Calculations on orthorhombic Sr2Zn3Sn (Fmmm, No. 69) with r2SCAN yield a mean Bader basin volume (Sr) of 20.6 Å³, a mean Bader basin volume (Zn) of 26.1 Å³ and a mean Bader basin volume (Sn) of 39.0 Å³.
Calculations on monoclinic Fr2BaNb2O7 (C2/m, No. 12) with r2SCAN yield a mean Bader basin volume (Fr) of 36.3 Å³, a mean Bader basin volume (Ba) of 21.0 Å³, a mean Bader basin volume (Nb) of 9.3 Å³ and a mean Bader basin volume (O) of 13.9 Å³.
With r2SCAN, we obtain for hexagonal ordered Sc2In0.5Ga0.5C (P-6m2, No. 187) a mean Bader basin volume (Sc) of 11.1 Å³, a mean Bader basin volume (In) of 33.6 Å³, a mean Bader basin volume (Ga) of 29.8 Å³ and a mean Bader basin volume (C) of 17.8 Å³.
Calculations on La2Pd5Al3 (Ibam) with r2SCAN yield a mean Bader basin volume (La) of 21.5 Å³, a mean Bader basin volume (Pd) of 24.7 Å³ and a mean Bader basin volume (Al) of 9.4 Å³.
Calculations on tetragonal Zr2TiGa2 (P4/mbm, No. 127) with r2SCAN yield a mean Bader basin volume (Zr) of 17.0 Å³, a mean Bader basin volume (Ti) of 15.5 Å³ and a mean Bader basin volume (Ga) of 22.8 Å³.
Calculations on tetragonal Tl3Pb4 (I4/mmm, No. 139) with r2SCAN yield a mean Bader basin volume (Tl) of 30.7 Å³ and a mean Bader basin volume (Pb) of 31.1 Å³.
Calculations on orthorhombic Sc3AsN (Cmcm, No. 63) with r2SCAN yield a mean Bader basin volume (Sc) of 11.8 Å³, a mean Bader basin volume (As) of 29.9 Å³ and a mean Bader basin volume (N) of 15.2 Å³.
Calculations on orthorhombic YAu2Si (Pnma, No. 62) with r2SCAN yield a mean Bader basin volume (Y) of 14.7 Å³, a mean Bader basin volume (Au) of 23.0 Å³ and a mean Bader basin volume (Si) of 15.3 Å³.
Calculations on tetragonal Ba4GeSb4 (P4_2/nmc, No. 137) with r²SCAN+rVV10 yield a mean Bader basin volume (Ba) of 31.0 Å³, a mean Bader basin volume (Ge) of 21.4 Å³ and a mean Bader basin volume (Sb) of 52.4 Å³.
Calculations on tetragonal Ba2SrCaAu (P4/mmm, No. 123) with r2SCAN yield a mean Bader basin volume (Ba) of 41.5 Å³, a mean Bader basin volume (Sr) of 34.6 Å³, a mean Bader basin volume (Ca) of 87.5 Å³ and a mean Bader basin volume (Au) of 51.4 Å³.
With r2SCAN, we obtain for orthorhombic MgCoAs (Pnma, No. 62) a mean Bader basin volume (Mg) of 5.7 Å³, a mean Bader basin volume (Co) of 14.6 Å³ and a mean Bader basin volume (As) of 23.7 Å³.
Calculations on WMo2 (I4/mmm) with r2SCAN yield a mean Bader basin volume (W) of 16.6 Å³ and a mean Bader basin volume (Mo) of 15.3 Å³.
With r2SCAN, we obtain for tetragonal K4OsO4 (I4/m, No. 87) a mean Bader basin volume (K) of 19.3 Å³, a mean Bader basin volume (Os) of 21.7 Å³ and a mean Bader basin volume (O) of 16.0 Å³.
Calculations on rhombohedral Ba2YTaS6 (R-3m, No. 166) with r²SCAN+rVV10 yield a mean Bader basin volume (Ba) of 28.6 Å³, a mean Bader basin volume (Y) of 13.6 Å³, a mean Bader basin volume (Ta) of 11.5 Å³ and a mean Bader basin volume (S) of 29.8 Å³.
With r²SCAN+rVV10, we obtain for trigonal CuNb2Te4 (P3m1, No. 156) a mean Bader basin volume (Cu) of 15.5 Å³, a mean Bader basin volume (Nb) of 16.3 Å³ and a mean Bader basin volume (Te) of 31.6 Å³.
Calculations on hexagonal SrNi6Ge4 (P-6m2, No. 187) with r2SCAN yield a mean Bader basin volume (Sr) of 15.9 Å³, a mean Bader basin volume (Ni) of 12.6 Å³ and a mean Bader basin volume (Ge) of 15.4 Å³.